| Compound | Symmetry | Theory | Film extinction coefficient at 365 nm | Film RI at 365 nm |
|---|---|---|---|---|
| TaRuBi | F4̄3m, #216 | r2SCAN with the gap of HSE06, with independent particles | 3.30 | 3.75 |
| diamond cubic silicon | Fd3̄m, #227 | r2SCAN with the gap of HSE06, with independent particles | 0.37 | 5.13 |
| Zr2OsPtSb2 | P-4m2 | r2SCAN with the gap of HSE06, with independent particles | 2.77 | 4.43 |
| B2 ScRu | - | r2SCAN, with independent particles | 2.17 | 3.66 |
| Zr₃Ru₅SiSb₂ | P3m1, #156 | r2SCAN with the gap of HSE06, with independent particles | 2.64 | 4.29 |
| YZnGe | P6₃/mmc, #194 | r2SCAN, with independent particles | 2.45 | 2.77 |
| LiMo₃O₆ | P6₃22, #182 | r2SCAN, with independent particles | 0.80 | 3.30 |
| ordered Hf₀.₅Ti₀.₅O₂ | Pca2₁, #29 | r2SCAN with the gap of HSE06, with independent particles | 0.00 | 2.45 |
| GaGe₂As | R3m, #160 | r2SCAN with the gap of HSE06, with independent particles | 1.61 | 3.91 |
| Ta₂MoCN₂ | P3m1, #156 | r2SCAN, with independent particles | 2.22 | 3.97 |
| Li₂CdSi | F4̄3m, #216 | r2SCAN+rVV10 with the gap of HSE06, with independent particles | 3.67 | 3.75 |
| PbPTe₃ | R3̄, #148 | r2SCAN with the gap of HSE06, with independent particles | 2.77 | 3.45 |
| tin thiohypodiphosphate | R3̄, #148 | r2SCAN with the gap of HSE06, with independent particles | 0.90 | 3.64 |
| Y₃HfInAlSi₄ | Pm, #6 | r2SCAN, with independent particles | 3.13 | 2.77 |
| TaWSi₄ | P4/mmm, #123 | r2SCAN, with independent particles | 2.39 | 3.97 |
| Cu₉Cd₃O₁₆ | P4̄, #81 | r2SCAN+U with the gap of HSE06, with independent particles | 1.64 | 3.76 |